Calculated properties

pair of neutral In and Lu atoms in vacuum, lowest-energy state found, classical scattering from the repulsive branch, Lu incident on In at rest, as a function of laboratory energy by scalar-relativistic r2SCAN (remark: not checked against measurements) -> nuclear stopping cross section per target atom at a projectile energy of 252 eV 652 eV Å², nuclear stopping cross section per target atom at a projectile energy of 757 eV 1240 eV Å², nuclear stopping cross section per target atom at a projectile energy of 2524 eV 2390 eV Å², nuclear stopping cross section per target atom at a projectile energy of 7572 eV 4060 eV Å²
gaseous BMeBr2⁺, doublet, cation of: dibromo(methyl)borane by ωB97X-D3(BJ) -> energy of zero-point vibrations 1.128 eV, lowest harmonic vibrational wavenumber 46 cm^-1, highest harmonic frequency 3170 cm^-1
AlNi (No. 221), off-stoichiometric, +0.2 at.% Al by r2SCAN + dilute-defect thermodynamics (remark: this method missed its lab check on diffusion in compounds) -> Q_eff (E_f + E_m) for diffusion via Al vacancies at 300 °C 4.05 eV, Q_eff (E_f + E_m) for diffusion via Ni vacancies at 300 °C 2.82 eV, Arrhenius activation energy of Al antisite-vacancy pair diffusion at 300 °C, including defect formation and migration 3.17 eV, Arrhenius activation energy of Ni antisite-vacancy pair diffusion at 300 °C, including defect formation and migration 6.06 eV, apparent activation energy for interstitial-mediated diffusion at 300 °C, Ni interstitial, formation plus migration 4.96 eV
glassy Ga2O3, O atom (neighbours Ga at 1.86 Å (which has 4 O), Ga at 1.86 Å (3 O), Ga at 1.90 Å (4 O); 3.14 Å from the defect) at an O vacancy holding one H (charge 0; as H on metal; the missing O was bonded to 3 Ga; nearest metals Ga at 1.6 Å, Ga at 1.8 Å, Ga at 2.0 Å, Ga at 3.2 Å and Ga at 3.4 Å) by HSE06 on r2SCAN geometries (remark: a learned potential made the glass; this form is never the stable one in HSE06) -> atomic s spin population ρ_s in the PAW sphere 0.007 electrons, p-orbital spin population in the atom's PAW sphere 0.038 electrons
tetragonal (P42/nmc) Hf0.5Zr0.5O2 with Y on 3.12% of the cation sites, Sc on 3.12% of the cation sites and compensating vacancies on 1.56% of the O sites, stress-free, one quasi-random Hf15Zr15YScO63 cell by HSE06 on r2SCAN+rVV10 geometries (remark: the same calculation in r2SCAN+rVV10 missed its lab check) -> energy relative to the polar orthorhombic Pca2_1 phase 27.7 meV per formula unit
O2 molecule at an interstitial site in amorphous InGaZnO with an In:Ga:Zn ratio of 3:2:1, charge -1, as a superoxide ion, with O bonded to Zn at 2.17 Å, and O bonded to In at 2.31 Å by DFT-r2SCAN (remark: a learned potential made the glass) -> r(O–O) 1.334 angstrom, highest harmonic frequency from a partial Hessian of the defect atoms only 1157 cm^-1, mean q_Bader of that O -0.41 e
gas-phase reaction N2H4 → 2 NH2 by CCSD(T)//PBE0-D3(BJ) (remark: not checked against measurements) -> ΔH_298K of reaction 266.5 kJ mol⁻¹
GeCl4/β-Si3N4(0001) with 6.0 NH2 and 6.0 NH per nm², molecularly adsorbed at 0.67 per nm² by r2SCAN+rVV10 (remark: not checked against measurements; a bond of the surface opens) -> adsorption energy E_ads (negative = exothermic) -0.60 eV
dissociation of gaseous RuH(PF3)4 into RuH(PF3)3 and PF3 by PBE0-D3(BJ)//ωB97X-D3(BJ) (remark: not checked against measurements) -> dissociation energy at 0 K 1.90 eV
Si (No. 227), ordered alloy with C on 1 of 32 Si sites, electrically neutral I-43m cell of Si31C, tensile test along [111], fully relaxed apart from the imposed strain by DFT-r2SCAN -> σ_true at 12.8% tensile strain 19.3 GPa
a-SiO2 terminated by OH at an areal density of 4.1 nm⁻², band of the Si-H stretch of SiH3 bonded to O (the higher in wavenumber of 2 such; 2 modes per cell) at the reacting site after the step O-H* + SiH3(NiPr2) → O-SiH3* + HNiPr2, A_cell = 1.5 nm² by r2SCAN+rVV10 (remark: one small patch, and a learned potential made the glass; the product may have lower forms) -> mean length of the bonds involved in the stretch 1.477 angstrom, Cartesian interatomic force constant along the bond 17.3 eV/Å²
polar orthorhombic (Pca21) HfO2 with Y on 12.5% of the cation sites and compensating vacancies on 3.12% of the O sites, (111) film at 0% biaxial strain, one quasi-random Hf28Y4O62 cell, single domain, axis 1 the long one and 3 along the polarization as counted from fluorite by DFT-PBEsol (remark: not checked against measurements) -> piezoelectric charge constant d33,f of a clamped film, perpendicular to the film plane -0.22 pm/V
*N2H4 → *NH2NH + *H on (CH3)3CN*-precovered Mo(110), 1.7 (CH3)3CN* nm⁻², lateral cell area: 1.75 nm² by r2SCAN+rVV10//rev-vdW-DF2 (remark: the same calculation in rev-vdW-DF2 missed its lab check on clean surfaces' barriers; any barrier to entering the layer is left out) -> transition-state level on the energy profile, with the gas-phase reactant as zero -1.24 eV
GeMgNi (No. 62), (010)-oriented single crystal, current direction [100], completely diffuse boundary scattering at the surfaces by r2SCAN + a Boltzmann size-effect model (remark: not checked against measurements; its bulk resistivity comes from a calculation that missed its lab check) -> electrical resistivity at T = 295 K for a square cross-section interconnect line with 5 nm width 80.1 μΩ·cm, electrical resistivity at T = 295 K for a square cross-section interconnect line with 10 nm width 55.4 μΩ·cm, electrical resistivity at T = 295 K for a square cross-section interconnect line with 20 nm width 42.8 μΩ·cm
reaction CF2ClI(g) + e⁻ → CF2I⁺(g) + Cl⁻(g) + e⁻ by ωB97M-V//ωB97X-D3(BJ) (remark: not checked against measurements) -> E_th (thermochemical, 0 K) 7.86 eV
electron-impact ion-pair formation from gas-phase SeCl(NCO) yielding SeCl⁺ and NCO⁻ by ωB97M-V//ωB97X-D3(BJ) (remark: not checked against measurements) -> E_th (thermochemical, 0 K) 8.28 eV
B1 MgO with 2 substitutional Be on the Mg sublattice per 16-formula-unit supercell, one quasi-random cell, (001) film at 0% biaxial strain, space group Cm, pseudocubic axes a ≤ b by r2SCAN+rVV10 (remark: not checked against measurements) -> a 4.163 angstrom, b 4.179 angstrom, cell parameter along the c axis 4.163 angstrom, V_cell/Z 18.11 Å^3, maximum absolute deviation of the lattice angles α, β, γ from 90° 0.6 deg
monoclinic ZrO2(001)/amorphous SiO2 stack, Si atom (bonded to 4 O at 1.61 to 1.65 Å; 6.7 Å into the amorphous SiO2 from the interface) in a stack by PBEsol ΔSCF on HSE06 geometries (remark: atoms' shifts narrowly missed their lab check; one small model of the interface; the frozen core made Si's shifts 12% too large in test molecules) -> core-level shift (CLS) of Si 2p from its mean binding energy at interior sites of the amorphous SiO2 0.08 eV, Si 2p BE shift due to initial-state effects, relative to the average BE inside the a-SiO2 layer 0.07 eV, final-state term of ΔE_B(Si 2p) relative to the mean line inside the a-SiO2 0.01 eV
gaseous AlH3(OH2)⁻, doublet, in loosely held pieces, anion of: aquatrihydridoaluminium by ωB97X-D3(BJ) (remark: the ion is at best metastable) -> shortest Al–H interatomic distance 1.630 angstrom, internuclear separation R(Al–O) 3.514 angstrom
Ge(111), with one Cl on each top Ge atom, etch step (*Ge)3GeCl + HF(g) → (*Ge)2GeClF + *GeH (HF breaking the Ge-Ge back bond), 1.25 nm² cell by r2SCAN+rVV10 (remark: this method missed its lab check on barriers) -> energy barrier from the adsorbed reactants to the transition state 2.31 eV, transition-state energy minus the sum of the isolated reactant energies 2.15 eV, activation energy of the reverse reaction 1.24 eV
HF-mediated Ge–Si bond hydrolysis in Ge(SiH3)(OH)2–SiH3 (SiGe cluster model) in water, extra explicit H2O: 3, etchant: 1 mol/L, pathway: direct, no adduct by LC-ωPBE-D3(BJ)/SMD//B3LYP-D4 (remark: this method missed its lab check; ωB97M-V's barriers for Ge and SiGe are far above those from measured etch rates) -> Gibbs energy of activation at 25 °C taken as the largest increase from the reactants or any preceding minimum 172.7 kJ mol⁻¹, log10 of the reaction rate per bond in 1/s from the Eyring equation at 25 °C with 1 M etchant -17.5
gas-phase reaction Ga(OtBu)3 → Ga(OH)(OtBu)2 + Me2C=CH2 by transition-state theory on r2SCAN-D4//PBE0-D3(BJ) (remark: not checked against measurements) -> log10 of the high-pressure-limit rate constant in s⁻¹ at 200 °C -9.9, log10 of the high-pressure-limit rate constant in s⁻¹ at 300 °C -5.6, log10 of the high-pressure-limit rate constant in s⁻¹ at 400 °C -2.5
H interstitial near the amorphous HfO2/amorphous SiO2 interface, amorphous SiO2 layer, 0.8 Å away from interface 1, bonded to 1 oxygen when the charge is +1 and to 1 hafnium when it is -1 by DFT-HSE06 (remark: one site in one model; includes a wider rearrangement of the stack; not converged with the cell's size; this method missed its lab check) -> (+1/-1) charge transition level above the VBM of amorphous HfO2 3.68 eV, CTL (+1/-1) depth below the a-HfO2 CBM 1.87 eV, (+1/-1) charge transition level above the VBM of amorphous SiO2 4.51 eV, CTL (+1/-1) depth below the a-SiO2 CBM 2.97 eV
freestanding ZrO2 membrane with (001) faces and 6 cation layers, derived from the polar oIII polymorph (Pca2_1), polarization along c, 1×2 surface cell, positive and negative polar surfaces bearing 2 OH⁻ and 2 H⁺ respectively, Al-doped (2 on Zr sites, with 1 O vacancy, per 53 Å² cell), dopants in the surface cation layer on the positive side by r2SCAN on r2SCAN+rVV10 geometries (remark: not checked against measurements; includes a lasting rearrangement of the host) -> Al incorporation energy with corundum as the source and monoclinic ZrO2 as the sink 0.280 eV per Al